Simulation summary

Within r2SCAN+rVV10, a neutral oxygen vacancy (VO) (site 3 of 4) in tetragonal PbSnO2 in I-4m2 (32-atom supercell, elemental reference states) (remark: doubtful) is found to have a formation energy E_f of 4.43 eV.
A neutral tantalum vacancy (VTa) in orthorhombic ordered Ta0.5Nb0.5N in Imm2 (32-atom supercell, elemental reference states) was studied in MACE-MPA-0 (machine-learned potential), where its formation energy E_f equals 2.17 eV.
Within DFT (PBEsol), a neutral molybdenum vacancy (VMo) in orthorhombic ordered W0.5Mo0.5N in Pmc2_1 (32-atom supercell, elemental reference states) is found to have a formation energy E_f of 0.71 eV.
A neutral silicon vacancy (VSi) (8-fold site) in C49 titanium disilicide (30-atom supercell, Si-rich conditions) was studied in optB88-vdW (remark: doubtful: it includes the strain energy of another functional's geometry), where its formation energy E_f equals 0.94 eV.
A neutral titanium vacancy (VTi) in hexagonal close-packed titanium (36-atom supercell, elemental reference states) was studied in PET-OMAD-S (machine-learned potential), where its formation energy E_f equals 2.02 eV. Experiment gives Ti (P63/mmc) a vacancy formation energy of 1.27 eV.
Within MACE-MPA-0 (machine-learned potential), a neutral silicon vacancy (VSi) (next to 3 Pd, 2 Si and 4 Ti) in orthorhombic TiPdSi2 in Pmc2_1 (32-atom supercell, elemental reference states) is found to have a formation energy E_f of 0.59 eV.
Within DFT (LDA), a neutral aluminum vacancy (VAl) in trigonal Sc2AlN3 in P-3m1 (24-atom supercell, elemental reference states) (remark: doubtful: it includes the strain energy of another functional's geometry) is found to have a formation energy E_f of 8.39 eV.
Within DFT (r2SCAN), a neutral tungsten vacancy (VW) (site 2 of 2) in monoclinic ordered W0.75Mo0.25Si2 in P2/m (24-atom supercell, elemental reference states) is found to have a formation energy E_f of 3.39 eV.
Within DFT (LDA), a neutral molybdenum vacancy (VMo) in hexagonal MoSiC2 in P6_3mc (32-atom supercell, elemental reference states) (remark: doubtful: it includes the strain energy of another functional's geometry) is found to have a formation energy E_f of 2.95 eV.
Within DFT (LDA), a neutral ruthenium vacancy (VRu) in laurite (ruthenium disulfide) (24-atom supercell, Ru-rich conditions) (remark: doubtful: it includes the strain energy of another functional's geometry) is found to have a formation energy E_f of 3.90 eV.
Within DFT (LDA), a neutral tantalum vacancy (VTa) in monoclinic TaNbO5 in Pm (28-atom supercell, elemental reference states) (remark: doubtful: it includes the strain energy of another functional's geometry) is found to have a formation energy E_f of 18.69 eV.
Within MACE-MPA-0 (machine-learned potential), a neutral Ni vacancy in LaNi2P2 in I4/mmm (25-atom cell, from the pure elements) is found to have a formation energy E_f of 0.82 eV.
Within DFT (PBE), a neutral niobium vacancy (VNb) in tetragonal ordered Ta0.5Nb0.5Al3 in P4/mmm (32-atom supercell, elemental reference states) is found to have a formation energy E_f of 2.52 eV.
Within DFT (PBE), a neutral cadmium vacancy (VCd) (site 1 of 4) in trigonal Cd2HgS3 in P3m1 (36-atom supercell, elemental reference states) (remark: doubtful: it includes the strain energy of another functional's geometry) is found to have a formation energy E_f of 3.35 eV.
A neutral palladium-on-nickel antisite (PdNi) in orthorhombic PdNiSi2 in Pmn2_1 (32-atom supercell, elemental reference states) was studied in SevenNet-l3i5 (machine-learned potential), where its formation energy E_f equals -0.06 eV.
Within r2SCAN+D3(BJ), a neutral silicon vacancy (VSi) (4-fold site) in orthorhombic Si2CGe in Pmn2_1 (32-atom supercell, elemental reference states) (remark: doubtful: it includes the strain energy of another functional's geometry) is found to have a formation energy E_f of -0.36 eV.
A neutral aluminum vacancy (VAl) (6-fold site) in orthorhombic Bi2Al4O9 in Pbam (30-atom supercell, elemental reference states) was studied in DFT (PBEsol) (remark: doubtful: it includes the strain energy of another functional's geometry), where its formation energy E_f equals 11.80 eV.
A neutral yttrium vacancy (VY) in rhombohedral YSc2InN4 in R3m (32-atom supercell, elemental reference states) was studied in optB88-vdW (remark: doubtful: it includes the strain energy of another functional's geometry), where its formation energy E_f equals 8.34 eV.
Within DFT (r2SCAN), a neutral cobalt vacancy (VCo) in cubic cobalt triantimonide (CoSb3) in Im-3 (32-atom supercell, Sb-rich conditions) is found to have a formation energy E_f of 1.80 eV.
Within DFT (r2SCAN), a neutral gallium vacancy (VGa) (site 1 of 4) in monoclinic Ga4AlPAs4 in Cm (30-atom supercell, elemental reference states) (remark: doubtful: it includes the strain energy of another functional's geometry) is found to have a formation energy E_f of 4.06 eV.
A neutral gallium-on-aluminum antisite (GaAl) (site 2 of 2) in rhombohedral InGaAl2O6 in R3 (40-atom supercell, elemental reference states) was studied in DFT (PBE) (remark: doubtful: it includes the strain energy of another functional's geometry), where its formation energy E_f equals 2.94 eV.
A neutral Te vacancy (site 2 of 4) in WMo3Te8 in P-6m2 (36-atom cell, from the pure elements) was studied in rev-vdW-DF2, where its formation energy E_f equals 2.33 eV.
Within DFT (r2SCAN), a neutral La vacancy in LaNiSi in I41md (30-atom cell, from the pure elements) (remark: doubtful: it includes the strain energy of another functional's geometry) is found to have a formation energy E_f of 4.12 eV.
A neutral Si-on-Ge antisite in GeSi7 in R3 (32-atom cell, Ge-rich) was studied in PET-OMAD-S (machine-learned potential), where its formation energy E_f equals -0.17 eV.